DFT results

Crystal	Symmetry	System	Method	Remark	Result
I2PtTe	P21/m	-	SCAN+rVV10	-	electron band mass 0.43 m0
Ge3Ti2Zn	Amm2	-1% biaxial strain in the (100) plane	PBEsol	without LO-TO splitting	highest phonon wavenumber at q = 0 (without LO–TO splitting) 315 cm^-1
AlAsIn6Sb6	Imm2	-	r2SCAN	-	highest zone-center phonon frequency of the computed cell 302.6 cm^-1
Mg4ZnO5	R-3m	+0.8% biaxial strain in the (0001) plane	r2SCAN	-	a 3.003 Å; cell parameter along the c axis 36.33 Å; ρ 4.259 g/cm^3; mean NN distance 2.109 Å; minimum distance from Mg to its nearest neighbors 2.097 Å; d_max from Mg to its first coordination shell 2.113 Å